First-principles data

[r2SCAN+U] Sr2NiNbO6 (C2/m): density = 5.81 g/cm³
[DFT-r2SCAN] Mn2AuGe2 (Pmma, orthorhombic): density = 9.19 g/cm³
[DFT-r2SCAN] BaAu5Si2 (Immm, orthorhombic): density = 11.9 g/cm³
[DFT-r2SCAN] Ba2Sr4Ca (C2/m, monoclinic): density = 2.72 g/cm³
[DFT-r2SCAN] Y5Ir4Zn (P4/mmm): density = 10.4 g/cm³
[r2SCAN+rVV10] C12H9InO6 (Pmc21): density = 2.27 g/cm³
[r2SCAN+U] GaCrNbO6 (P42nm, tetragonal): density = 5.52 g/cm³
[r2SCAN+rVV10] BaHfSe3 (P63/mmc, hexagonal) (remark: elastically unstable): density = 6.55 g/cm³
[r2SCAN+rVV10] (NO2)AsF6 (C2/m): density = 3.26 g/cm³
[DFT-r2SCAN] Ba7Sn3O2 (Cmmm, orthorhombic): density = 5.57 g/cm³
[DFT-r2SCAN] LaZr3F15 (R3m, rhombohedral): density = 4.20 g/cm³
[r2SCAN+rVV10] Bi(AsF6)F2 (P21/m): density = 5.33 g/cm³